According to r2SCAN, ordered Mg0.8Zn0.2O (I4/m, No. 87) (+1.5% (100) biaxial strain) has an energy relative to the unstrained cell of 4.153 meV/atom and a mean in-plane stress, positive in tension of 4.817 GPa.

According to PET-MAD-S 1.6 (machine-learned potential), GaAl3N3P (Cm) (+3% biaxial strain in the (010) plane, other dimensions held) has an energy relative to the unstrained cell of 25.73 meV/atom and a mean in-plane stress, positive in tension of 9.964 GPa.

At the vdW-DF2 level, ordered Ga0.25Al0.75P0.25As0.75 (Cm, No. 8) (-1.5% (010) biaxial strain) shows an energy relative to the unstrained cell of 4.723 meV/atom and a mean in-plane stress, positive in tension of -2.081 GPa.

According to PBEsol, chalcopyrite ZnSnP2 (I-42d) (+2.4% biaxial strain in the (100) plane, other dimensions held) has an energy relative to the unstrained cell of 12.44 meV/atom and a mean in-plane stress, positive in tension of 3.536 GPa.

According to r2SCAN, GaAl2PAs2 (P3m1, No. 156) (+1.2% (0001) biaxial strain) has an energy relative to the unstrained cell of 3.485 meV/atom and a mean in-plane stress, positive in tension of 2.111 GPa.

At the PET-OMAD-S (machine-learned potential) level, PtSe (platinum selenide) (R3m, No. 160) (+1% (0001) biaxial strain) shows an energy relative to the unstrained cell of 1.537 meV/atom and a mean in-plane stress, positive in tension of 1.290 GPa.

At the PBEsol level, ordered In0.6Ga0.4P0.4Sb0.6 (R3m, No. 160) (ε = +1% along [0001], all other strain components zero) shows an energy relative to the unstrained cell of 0.935 meV/atom and a uniaxial stress, positive in tension of 1.042 GPa.

According to r2SCAN, hexagonal ZnSe (+2% strain applied along the [1-100] axis) has an energy relative to the unstrained cell of 2.290 meV/atom and a uniaxial stress, positive in tension of 1.627 GPa.

At the GFN1-xTB (tight binding) level, zinc-blende BP (-1.2% strain applied along the [001] axis) shows an energy relative to the unstrained cell of 1.395 meV/atom and a uniaxial stress, positive in tension of -3.117 GPa.

According to PBEsol, Ag2ZnSnS4 (I-42m) (+1% biaxial strain in the (110) plane) has an energy relative to the unstrained cell of 1.430 meV/atom and a mean in-plane stress, positive in tension of 1.032 GPa.

According to PBEsol, MgAl2O4 spinel (Fd-3m, No. 227) (ε = +2.4% along [111], all other strain components zero) has an energy relative to the unstrained cell of 6.323 meV/atom and a uniaxial stress, positive in tension of 8.758 GPa.

According to LDA, CaZnOS (P63mc, No. 186) (-1.5% strain applied along the [11-20] axis) has an energy relative to the unstrained cell of 1.284 meV/atom and a uniaxial stress, positive in tension of -1.675 GPa.

According to PET-MAD-S 1.6 (machine-learned potential), B27 TiSi ((100) biaxial strain, ε_∥ = +1.6%, ε_⊥ = 0) has an energy relative to the unstrained cell of 8.027 meV/atom and a mean in-plane stress, positive in tension of 5.258 GPa.

At the PET-MAD-S 1.6 (machine-learned potential) level, Ba3MoO6 (barium molybdenum oxide) (C2/m, No. 12) (+2% (010) biaxial strain) shows an energy relative to the unstrained cell of 6.486 meV/atom and a mean in-plane stress, positive in tension of 2.966 GPa.

At the r2SCAN level, the Hf-Au-Ga compound HfAuGa (F-43m, No. 216) (+1% (001) biaxial strain) shows an energy relative to the unstrained cell of 2.032 meV/atom and a mean in-plane stress, positive in tension of 1.666 GPa.

According to r2SCAN, InAl2BN4 (P-42m) (+3% biaxial strain in the (001) plane) has an energy relative to the unstrained cell of 18.07 meV/atom and a mean in-plane stress, positive in tension of 9.235 GPa.

At the mBEEF level, FrYSe2 (R-3m) (+1.6% uniaxial strain along [11-20]) shows an energy relative to the unstrained cell of 1.289 meV/atom and a uniaxial stress, positive in tension of 0.863 GPa.

At the PBEsol level, wurtzite ZnTe (+2% (11-20) biaxial strain) shows an energy relative to the unstrained cell of 6.529 meV/atom and a mean in-plane stress, positive in tension of 1.849 GPa.

According to r2SCANh, BC8 Si (ε = +3% along [001], all other strain components zero) has an energy relative to the unstrained cell of 9.804 meV/atom and a uniaxial stress, positive in tension of 5.817 GPa.

At the MACE-MPA-0 (machine-learned potential) level, InGaZnO4 (indium gallium zinc oxide) (R3m, No. 160) (-1% (11-20) biaxial strain) shows an energy relative to the unstrained cell of 1.658 meV/atom and a mean in-plane stress, positive in tension of -2.161 GPa.

According to CHGNet 0.3.0 (machine-learned potential), Heusler FeCo2Ga (ε = +1.5% along [111], all other strain components zero) has an energy relative to the unstrained cell of 1.914 meV/atom and a uniaxial stress, positive in tension of 3.256 GPa.

At the rVV10 level, WMo2S2Se4 (Cm) (+2.4% uniaxial strain along [010], other dimensions held) shows an energy relative to the unstrained cell of 6.198 meV/atom and a uniaxial stress, positive in tension of 3.927 GPa.

According to PET-OMat-S+D3(BJ) (machine-learned potential), SiP (P-3m1, No. 164) (-0.5% (0001) biaxial strain) has an energy relative to the unstrained cell of 0.521 meV/atom and a mean in-plane stress, positive in tension of -0.913 GPa.

According to r2SCAN, In2S3 (indium sulfide) (R-3c, No. 167) (strained +1.5% in shear between [0001] and [1-100]) has an energy relative to the unstrained cell of 0.350 meV/atom and a shear stress of 0.335 GPa.

At the rVV10 level, GeBi2Te4 (R-3m, No. 166) (ε = -3.6% along [1-100], all other strain components zero) shows an energy relative to the unstrained cell of 10.71 meV/atom and a uniaxial stress, positive in tension of -2.918 GPa.

According to LDA, SiSn (P-6m2) (-0.8% biaxial strain in the (0001) plane) has an energy relative to the unstrained cell of 1.857 meV/atom and a mean in-plane stress, positive in tension of -1.298 GPa.

According to r2SCAN, alpha-quartz GeO2 (P3121, No. 152) (+0.8% strain applied along the [1-100] axis) has an energy relative to the unstrained cell of 0.137 meV/atom and a uniaxial stress, positive in tension of 0.404 GPa.

At the LDA level, Al3PAs2 (P3m1, No. 156) ((0001) biaxial strain, ε_∥ = +2.4%, ε_⊥ = 0) shows an energy relative to the unstrained cell of 14.54 meV/atom and a mean in-plane stress, positive in tension of 4.283 GPa.

According to r2SCAN, baddeleyite-type TiO2 (strained +1.5% in shear between [100] and [010]) has an energy relative to the unstrained cell of 0.837 meV/atom and a shear stress of 1.872 GPa.

According to r2SCAN, ordered AlP0.5As0.375Sb0.125 (P3m1, No. 156) (-0.75% strain applied along the [11-20] axis) has an energy relative to the unstrained cell of 0.487 meV/atom and a uniaxial stress, positive in tension of -0.931 GPa.

According to r2SCAN+D4, In4AlPAs4 (Imm2) (+2% uniaxial strain along [100]) has an energy relative to the unstrained cell of 2.820 meV/atom and a uniaxial stress, positive in tension of 1.696 GPa.

According to PBEsol, monoclinic HfMo2O8 (C2/c, No. 15) (+2% (001) biaxial strain) has an energy relative to the unstrained cell of 5.920 meV/atom and a mean in-plane stress, positive in tension of 3.547 GPa.